Q: What does RPBE on rescaled r2SCAN geometries give for cleavage through a sheet of Al on Ni sites in the (110) plane of NiAl (Pm-3m) (2.16 Al per nm² or 1 per 4 primitive cells of the plane, neutral cell, cut between atomic planes 2.02 Å apart, with Ni and Al outermost on both sides) (remark: not checked against measurements)?
A: The change in the work of rigid separation from the pure host value, per aluminum atom is -0.77 eV, the σ_max of the rigid traction–separation curve (estimated at the r²SCAN peak position) is 21.5 GPa and the relative change in cohesive strength vs. the pure crystal (estimated at the r2SCAN peak-stress separation) is -5.8 %.